First-principles data

crystal  system  method  remark  result
α-cristobalite SiO2(101) surface with a single-silanol density of 4.9 nm⁻²  reaction O-Hf(C5H5)(OH)2* + H2O → O-Hf(OH)3* + CpH (co-reactant's ligand exchange; following O-H* + HfCp(NMe2)3 → O-Hf(C5H5)(NMe2)2* + HNMe2 and then O-Hf(C5H5)(NMe2)2* + H2O → O-Hf(C5H5)(NMe2)(OH)* + HNMe2 and then O-Hf(C5H5)(NMe2)(OH)* + H2O → O-Hf(C5H5)(OH)2* + HNMe2; the grafted Hf is bonded to one O of the surface), 1.63 nm² supercell  RPBE//r2SCAN+rVV10  r2SCAN+rVV10 missed its lab check on barriers; a higher saddle may lie on the way  activation barrier from the adsorbed state 1.31 eV; ΔE‡ measured from the infinitely separated reactants 0.94 eV; ΔE‡_rev (adsorbed products) 0.65 eV
Si(111), with one H on each top Si atom  etch step (*Si)GeH3 + H2O(g) → *SiH + GeH3(OH)(g) (H2O breaking the last Ge-Si back bond), 1.15 nm² cell  RPBE//r2SCAN+rVV10  r2SCAN+rVV10 missed its lab check on barriers  energy barrier from the adsorbed reactants to the transition state 1.81 eV; transition-state energy minus the sum of the isolated reactant energies 1.87 eV; ΔE‡_rev (adsorbed products → TS) 1.59 eV; ΔE_overall (maximum of later-state minus earlier-state energy, incl. desorption) 1.87 eV